Computed values

crystal, symmetry, system, theory, remark, highest zone-center phonon frequency [cm⁻¹]
Ba2LuPO6, Fm-3m, -, DFT (LDA), without LO-TO splitting, 775
Au2ZnSiS4, I-4, -, hybrid DFT (HSE06), without LO-TO splitting, 489
Ca5AsP7, Cm, -, DFT (PBEsol), without LO-TO splitting, 462
ordered ZnS0.5Se0.25Te0.25, Pm, [100] axis strained uniaxially by -1.6%, DFT (r2SCAN), without LO-TO splitting, 316